First-principles data

Task: estimate the DFT-PBEsol result for a neutral Te-on-Ge antisite in a sheet of GeTe (36-atom cell).
Answer: ionization energy 4.2 eV

Q: What does DFT-PBE give for the (100) surface of MnP-type WP in Pnma (8.6 Å film)?
A: The surface formation energy is 2.2 J/m2.

Task: estimate the DFT (r2SCAN) result for the (100) surface of TiAl2 in Cmmm (11.8 Å film).
Answer: DOS within ~0.2 eV of E_F 0.568 states/eV per atom

Q: What does DFT-PBEsol give for a Ge-on-Al substitution in trigonal ordered CuIn0.5Al0.5O2 in P-3m1 (1 in 4)?
A: The unit-cell parameter a is 3.105 angstrom, the c-axis length is 11.56 angstrom, the mean dopant-site bond length (CN = 6) is 2.091 angstrom and the ΔV_atom/V_atom is 2.575 %.

Task: estimate the DFT-PBE result for a Ga-on-Al substitution in B20 PtAl (25% Ga) (remark: doubtful).
Answer: DOS within ~0.4 eV of E_F 0.193 states/eV per atom

Task: estimate the r2SCAN+rVV10 result for a 2D sheet of monoclinic Bi3SbSeTe5 in Cm (2 layers).
Answer: calculated direct band gap 0.754 eV

Q: What does DFT (LDA) give for rhombohedral GeBi2Se2Te2 in R3m (remark: doubtful: the gap is so narrow that the bands may be inverted)?
A: The direction-averaged hole mass m_h (harmonic mean) is 0.220 m₀.

Task: estimate the rev-vdW-DF2 result for neutral Mo on the Te site (site 1 of 3) in trigonal ordered W0.5Mo0.5Se0.5Te1.5 in P3m1 (24-atom cell).
Answer: mean outward NN displacement Δr around the defect -0.248 angstrom and maximum displacement of a host atom from its unrelaxed position 0.270 angstrom